First-principles data

FeCo6Pd (P3m1, #156), (11-20) slab, 5.0 Å film
functional: GGA-PBEsol
electronic density of states near the Fermi level (within about 0.2 eV): 1.160 states/eV per atom
near-E_F spin polarization: -66.86 %
largest single-site spin moment (m_max): 2.864 μ_B